{"formula": "GeSi2N4", "sg": "P21/m", "case": "(010) slab, d_slab = 4.4 Å", "xc": "GGA-PBEsol", "ionization energy [eV]": 5.98}
{"formula": "NbTiSi4", "sg": "Amm2", "xc": "GGA-PBEsol", "a-axis length [Å]": 3.578, "unit cell dimension b [Å]": 3.528, "c lattice constant [Å]": 13.61, "mass density [g/cm³]": 4.893, "mean nearest-neighbor separation [Å]": 2.505, "shortest nearest-neighbor distance [Å]": 2.413}
{"formula": "Mo5W", "sg": "C2/m", "case": "(100) slab, d_slab = 15.4 Å", "xc": "rev-vdW-DF2", "remark": "doubtful: it includes the strain energy of another functional's geometry", "γ_surf [J/m^2]": 3.33}
{"formula": "Ti3CN2", "sg": "Immm", "xc": "r²SCAN", "remark": "doubtful: it includes the strain energy of another functional's geometry", "E_form [eV atom⁻¹]": -1.70}